Computed values

Calculations on PrGdCu2O2Se2 (P4mm) with r²SCAN yield an effective mass of holes in the a–b plane of 0.68 m_e and a hole effective mass along the c axis of 3.5 m_e. Calculations on ordered BaTe₀.₂₅Se₀.₇₅ (Pmmm, orthorhombic) with r²SCAN+rVV10 yield a hole eff. mass (b direction) of 0.65 m_e, a mh* along a of 0.71 m_e and a hole effective mass along the c axis of 1.0 m_e. With r²SCAN, we obtain for dysprosium sesquisulfide (Pnma, orthorhombic) a hole effective mass along the c axis of 0.45 m_e, a mh* along a of 0.87 m_e and a hole eff. mass (b direction) of 1.8 m_e. With r²SCAN+U, we obtain for TlUCl4 (C2/c) a hole effective mass along the c axis of 0.17 m_e, a hole eff. mass (b direction) of 17 m_e and a mh* normal to the bc plane of 38 m_e. Calculations on K₃AuGe₄ (Pmmn, orthorhombic) with r²SCAN yield a hole effective mass along the c axis of 0.20 m_e, a mh* along a of 1.8 m_e and a hole eff. mass (b direction) of 40 m_e. Calculations on YInV2O8 (I-4m2) with r²SCAN yield an effective mass of holes in the a–b plane of 3.5 m_e and a hole effective mass along the c axis of 6.7 m_e. Calculations on monoclinic barium carbonate (P2₁/m, monoclinic) with r²SCAN yield a hole eff. mass (b direction) of 2.1 m_e, an effective hole mass along a direction tilted 20° from the normal to the b–c plane of 2.3 m_e and a mh* (20° from c) of 11 m_e. Calculations on C5H5BO4 (P21/c) with r²SCAN+rVV10 yield a mh* along a of 0.91 m_e, a hole eff. mass (b direction) of 20 m_e and a hole effective mass mh* normal to the (001) plane of 26 m_e. With r²SCAN+rVV10, we obtain for C₃₂H₁₆I₂N₈Sn (P1̄, triclinic) a hole mass 8° off [110] of 4.0 m_e and a hole mass 11° off [101̄] of 7.8 m_e. With r²SCAN+rVV10, we obtain for GaSbO₃ (R3̄, rhombohedral) an effective mass of holes in the a–b plane of 1.0 m_e and a hole effective mass along the c axis of 0.96 m_e. With r²SCAN+rVV10, we obtain for C₁₂H₃₀N₂O₇ (R3, rhombohedral) a hole effective mass along the c axis of 4.7 m_e. With r²SCAN+rVV10, we obtain for CsRbSnCl₆ (P312, trigonal) an effective mass of holes in the a–b plane of 44 m_e and a hole effective mass along the c axis of 17 m_e. Calculations on TmVO4 (I41/amd) with r²SCAN yield an effective mass of holes in the a–b plane of 3.4 m_e and a hole effective mass along the c axis of 6.7 m_e. With r²SCAN+U+rVV10, we obtain for manganese tetrafluoroborate (C2/m, monoclinic) a hole effective mass along the c axis of 3.8 m_e. Calculations on SrZnMnSe₃ (Cmcm, orthorhombic) with r²SCAN yield a mh* along a of 0.34 m_e, a hole eff. mass (b direction) of 5.7 m_e and a hole effective mass along the c axis of 8.1 m_e. Calculations on Mg2MnSe3 (Imm2) with r²SCAN+rVV10 yield a hole eff. mass (b direction) of 1.4 m_e, a hole effective mass along the c axis of 2.4 m_e and a mh* along a of 6.6 m_e. Calculations on LiLu(CO3)2 (R-3) with r²SCAN yield an effective mass of holes in the a–b plane of 1.8 m_e and a hole effective mass along the c axis of 14 m_e. With r²SCAN+rVV10, we obtain for CuC₂O₄·3H₂O (Pcca, orthorhombic) a mh* along a of 16 m_e. Calculations on La₂UO₆ (Immm, orthorhombic) with r²SCAN yield a hole eff. mass (b direction) of 1.5 m_e, a mh* along a of 1.9 m_e and a hole effective mass along the c axis of 10 m_e. Calculations on Sn₃PoS₈ (R3̄m, rhombohedral) with r²SCAN+rVV10 yield an effective mass of holes in the a–b plane of 0.71 m_e and a hole effective mass along the c axis of 3.2 m_e. Calculations on KPaTeO₆ (P3̄1c, trigonal) with r²SCAN yield an effective mass of holes in the a–b plane of 3.4 m_e and a hole effective mass along the c axis of 16 m_e. With r²SCAN+rVV10, we obtain for Rb2NaIn3Br6 (C2/m) a hole effective mass mh* at 16° from the (001) normal of 2.2 m_e, a hole eff. mass (b direction) of 4.3 m_e and a mh at 16° to [100] of 4.5 m_e. With r²SCAN, we obtain for CuGaZrSe3 (Cmcm) a mh* along a of 0.33 m_e, a hole eff. mass (b direction) of 0.63 m_e and a hole effective mass along the c axis of 0.74 m_e. With r²SCAN, we obtain for Pb₂TiGeO₆ (P4mm, tetragonal) an effective mass of holes in the a–b plane of 0.49 m_e and a hole effective mass along the c axis of 1.6 m_e. With r²SCAN+U, we obtain for ordered Cd₀.₅Zn₀.₅CoF₄ (Cmmm, orthorhombic) a mh* along a of 37 m_e. Calculations on Ca₂N₂S (C2/c, monoclinic) with r²SCAN yield a hole eff. mass (b direction) of 1.5 m_e, a hole mass 24° off [101̄] of 2.1 m_e and a hole mass 12° off [101] of 7.1 m_e. Calculations on PbH3SBr3 (Cm) with r²SCAN+rVV10 yield a hole effective mass along the c axis of 0.55 m_e, a mh* along a of 1.3 m_e and a hole eff. mass (b direction) of 1.3 m_e. With r²SCAN, we obtain for Ba₂BiCmO₆ (P2₁/c, monoclinic) a hole effective mass mh* at 7° from the (001) normal of 0.97 m_e, a hole eff. mass (b direction) of 1.9 m_e and a mh at 7° to [100] of 2.0 m_e. With r²SCAN+rVV10, we obtain for Cs₇Fe₄Te₈ (Cc, monoclinic) a hole eff. mass (b direction) of 4.6 m_e and a hole mass 8° off [101̄] of 28 m_e. With r²SCAN, we obtain for EuHfO₃Cl (C2/m, monoclinic) a hole eff. mass (b direction) of 3.3 m_e, a hole effective mass mh* at 19° from the (001) normal of 4.4 m_e and a mh at 19° to [100] of 11 m_e. With r²SCAN+rVV10, we obtain for ordered Cs₁.₅Rb₀.₅MgBr₄ (P3̄m1, trigonal) an effective mass of holes in the a–b plane of 31 m_e and a hole effective mass along the c axis of 46 m_e. Calculations on GaTiTaO₆ (P4₂nm, tetragonal) with r²SCAN yield an effective mass of holes in the a–b plane of 1.6 m_e and a hole effective mass along the c axis of 2.3 m_e.